Computed values

Crystal, Symmetry, System, Functional, Result
In₂GaBP₄, "Pm, no. 6", +1.5% shear strain between [010] and [001], PBE, strain-induced change in total energy 0.461 meV per atom; shear stress component 0.471 GPa
MoHfTe₄, "P6̄m2, no. 187", on the lattice of TiMoTe4, PBEsol, D(E) averaged from about 0.2 eV below to about 0.2 eV above EF 0.331 states/eV per atom